Crystal & Symmetry & System & Method & Remark & Highest Γ-point phonon frequency [cm-1] \\
\hline
Zr2RuPd & Fm-3m & - & PET-OMAD-S (machine-learned potential) & without LO-TO splitting & 196 \\
ordered ZnS$_{0.6}$Te$_{0.4}$ & C2, #5 & - & PET-OMat-S (machine-learned potential) & without LO-TO splitting & 290 \\
rock-salt titanium carbide & Fm$\bar{3}$m, #225 & under uniaxial strain of +0.75% in the [001] direction & HSE03 & without LO-TO splitting & 534 \\
VNi$_{2}$PO$_{7}$ & Cm, #8 & - & MACE-MPA-0 (machine-learned potential) & without LO-TO splitting & 1021 \\